Simulation summary

MgAl11N8As4 (P3m1), middle pair by HSE06 -> near-Fermi-level density of states (DOS, window half-width ≈ 0.4 eV) 0.068 states/eV per atom
NiFeGe4 (Cmmm) by r2SCAN -> near-Fermi-level density of states (DOS, window half-width ≈ 0.4 eV) 0.228 states/eV per atom, spin polarisation of the electronic states near the Fermi level 33.09 %, largest local magnetic moment (spin contribution) 1.190 Bohr magnetons
HfTaNbC3 (P4mm) by r2SCAN+SOC -> near-Fermi-level density of states (DOS, window half-width ≈ 0.4 eV) 0.287 states/eV per atom
Al4NiCo2Ru (P4/mmm), neutral N interstitial defect (N_i), 32-atom simulation cell by PBEsol -> near-Fermi-level density of states (DOS, window half-width ≈ 0.4 eV) 0.453 states/eV per atom
ZnMn3C2 (P63/mmc) by LDA -> near-Fermi-level density of states (DOS, window half-width ≈ 0.4 eV) 0.673 states/eV per atom, spin polarisation of the electronic states near the Fermi level -5.66 %, largest local magnetic moment (spin contribution) 1.881 Bohr magnetons
SrLaTi2O6 (I-42m), neutral La-on-Sr antisite, 40-atom cell by HSE06 -> near-Fermi-level density of states (DOS, window half-width ≈ 0.4 eV) 0.268 states/eV per atom
W3NbTa2 (Cmmm), neutral Nb-on-W antisite defect (Nb_W) (next to 2 Nb and 6 Ta), 36-atom simulation cell by HSE06 -> near-Fermi-level density of states (DOS, window half-width ≈ 0.4 eV) 0.655 states/eV per atom
WTa2Se4Te2 (P3m1), S dopant on a Te site (S_Te) (site 1 of 2), 1 out of 8 by HSE06 (remark: doubtful: the cells may differ in a second way, such as a distortion that only some of them made, so their differences needn't come from the stated change) -> near-Fermi-level density of states (DOS, window half-width ≈ 0.4 eV) 0.374 states/eV per atom